DFT results

Within rev-vdW-DF2, an AbbA BccB In2SSe homobilayer of GaSe-type layers, sequence Se-In-In-S / S-In-In-Se from the bottom up (stacking notation starts at the bottom, capitals mark anions) (remark: not checked against measurements) is found to have an electrostatic potential of the top vacuum region relative to the bottom one of 29.4 mV, a rigid-layer shear (C) mode frequency of 15.4 1/cm, a LB mode frequency (rigid-layer approximation) of 25.2 1/cm and an average electrostatic potential at the top-layer atoms relative to the bottom-layer atoms of 28.5 mV.